First-principles data

crystal; case; functional; remark; result
hexagonal wurtzite Al0.67Sc0.33N(0001) slab between the Ti-terminated (111) surfaces of two TiN electrodes shorted together; 8 cation planes thick, ordered alloy with zigzag chains of the rarer cation, rock-salt TiN strained to fit the film, single domain, with Y in place of all the outermost cations at its top interface; TASK on r2SCAN+rVV10 geometries; "not checked against measurements; the electrode is strained by up to 5.6%; an interface reacted; carriers spilled into the film in r2SCAN+rVV10, so barriers and fields reflect a pinned band edge, not the interface"; change in mean electron barrier of both interfaces on polarization reversal (Pup − P_down) 0.41 eV
polar o-phase (Pca21) Hf0.5Zr0.5O2 (111) layer between two grounded Rh (111) contacts; 6 cation planes thick, ordered alloy, fcc Rh strained to fit the film, abrupt single-domain model, polarization counted from cubic fluorite, with 1/2 O added for each outermost cation at its top interface; r2SCAN+rVV10; not checked against measurements; "change in mean electron barrier of both interfaces on polarization reversal (Pup − P_down) 0.08 eV; energy difference between the two polarisation directions (upward minus downward) -0.52 J/m^2; VTE at which both polarities are equally favorable in energy (first-order estimate) 0.76 V"
a shorted capacitor of polar (Pca21) ZrO2 (001) between Mo(110) electrodes; 8 cation planes thick, bcc Mo strained to fit the film, abrupt single-domain model, polarization counted from cubic fluorite, with 1 O added for each outermost cation at its top interface; PBEsol on r2SCAN+rVV10 geometries; not checked against measurements; change in mean electron barrier of both interfaces on polarization reversal (Pup − P_down) -0.09 eV
zero-bias junction of FE Hf0.5Zr0.5O2(001) (Pca2_1) with Ti-terminated TiN(111) on both sides; 8 cation planes thick, ordered alloy, rock-salt TiN strained to fit the film, abrupt single-domain model, polarization counted from cubic fluorite, with 1/2 O removed and 1/2 F added for each outermost cation at its top interface; RPBE on r2SCAN+rVV10 geometries; not checked against measurements; "change in mean electron barrier of both interfaces on polarization reversal (Pup − P_down) 0.17 eV; energy difference between the two polarisation directions (upward minus downward) -0.22 J/m^2"
zero-bias junction of FE ZrO2(001) (Pca2_1) with Ti-terminated TiN(111) on both sides; 8 cation planes thick, rock-salt TiN strained to fit the film, abrupt single-domain model, polarization counted from cubic fluorite, with 1/2 O removed and 1/2 N added for each outermost cation at its top interface; r2SCAN+rVV10; "not checked against measurements; a band edge is near the Fermi level in r2SCAN+rVV10, so carriers may spill into the film; electrons in the film probably pin an interface's barrier"; change in mean electron barrier of both interfaces on polarization reversal (Pup − P_down) -0.08 eV
shorted capacitor of polar (Pca21) Hf0.5Zr0.5O2 (001) on Ti-ended TiN(111) and under RuAl(110); 8 cation planes thick, ordered alloy, rock-salt TiN and CsCl-type RuAl strained to fit the film, abrupt single-domain model, polarization counted from cubic fluorite; RPBE on r2SCAN+rVV10 geometries; not checked against measurements; "change in mean electron barrier of both interfaces on polarization reversal (Pup − P_down) 0.46 eV; energy difference between the two polarisation directions (upward minus downward) -0.81 J/m^2"
wurtzite Al0.67Sc0.33N(0001) film sandwiched between two Pt(111) electrodes under short-circuit boundary conditions; 8 cation planes thick, ordered alloy with zigzag chains of the rarer cation, fcc Pt strained to fit the film, abrupt single-domain model, with Mo in place of the metal of the electrode's first plane at its top interface; LDA on r2SCAN+rVV10 geometries; "not checked against measurements; an electrode reconstructed"; "change in mean electron barrier of both interfaces on polarization reversal (Pup − P_down) 0.09 eV; energy difference between the two polarisation directions (upward minus downward) 2.43 J/m^2"
zero-bias junction of FE HfO2(001) (Pca2_1) with Ti-terminated TiN(111) on both sides; 8 cation planes thick, rock-salt TiN strained to fit the film, abrupt single-domain model, polarization counted from cubic fluorite, with 1/2 F added for each outermost cation at its top interface; RPBE on r2SCAN+rVV10 geometries; not checked against measurements; "change in mean electron barrier of both interfaces on polarization reversal (Pup − P_down) -0.35 eV; energy difference between the two polarisation directions (upward minus downward) -0.19 J/m^2"